Calculations on the reaction N-H* + HfI4 → N-HfI3* + HI at a full inhibitor layer of acetic acid (bound by AcOH + NH2* → C2H3O2* + NH3; 4.3 per nm²), less one molecule per cell, on amorphous Si3N4, surface groups: 4.3 NH2/nm² + 4.3 NH/nm² (1.16 nm² cell) with r2SCAN+rVV10 (remark: one patch of a glass that a learned potential made; the slab has a lower form) yield a Bader charge of the reacting N atom at the transition state of -2.10 e, a Bader charge of the reacting H atom at the transition state of 0.10 e, a Bader charge of the reacting Hf atom at the transition state of 2.30 e and a Bader charge of the reacting I atom at the transition state of -0.17 e.